{"formula": "a-InGaZnO4 cooled at a rate of 3 × 10¹² K/s", "case": "O atom (neighbours Ga at 1.78 Å (which has 4 O), Zn at 1.92 Å (4 O), Zn at 1.95 Å (5 O); 2.55 Å from the defect) at an O vacancy holding one H (charge -1; as H on metal; the missing O was bonded to 2 In, 1 Ga and 1 Zn; nearest metals Zn at 1.7 Å, Ga at 1.7 Å, In at 2.0 Å, In at 2.3 Å and Zn at 3.2 Å)", "xc": "HSE06 on r2SCAN geometries", "remark": "such values missed their lab check; a learned potential made the glass; it may ionize in a larger cell; metals trap two of the electrons, and in HSE06 such forms are almost never as stable as charge +1", "electric quadrupole coupling constant C_Q of the O-17 nucleus [MHz]": -6.09, "asymmetry parameter η of the electric field gradient tensor": 0.67}